{"formula": "hexagonal FeGeN2", "sg": "P6_3/mmc, hexagonal", "xc": "r²SCAN", "remark": "without LO-TO splitting", "highest-frequency Γ mode without LO–TO splitting [cm-1]": 673}
{"formula": "MgZnGeS4", "sg": "I-4", "case": "+1.2% uniaxial strain along [110]", "xc": "PBEsol", "computed bandgap energy [eV]": 2.3}
{"formula": "orthorhombic CdHg2SSe2", "sg": "Cmc2_1, orthorhombic", "xc": "PBEsol", "lowest optical-branch frequency at the BZ center (negative for an imaginary mode) [cm-1]": 22.45, "orientation-averaged phonon thermal conductivity at 300 K [W m-1 K-1]": 0.861, "Tr(κL)/3 at 300 K with zero isotopic mass variance [W m-1 K-1]": 0.864}
{"formula": "hcp Mg", "sg": "P63/mmc", "case": "-3.6% uniaxial strain along [11-20], other dimensions held", "xc": "MS-B86bl", "density of states within about 0.2 eV of the Fermi energy [states/eV per atom]": 0.376, "average vF [10⁵ m/s]": 9.191, "directionally averaged bare plasma frequency [eV]": 7.154, "bulk resistivity × MFP, directional mean [10⁻¹⁶ Ω m²]": 10.97, "uniaxial stress (+ tensile, − compressive) [GPa]": -2.682}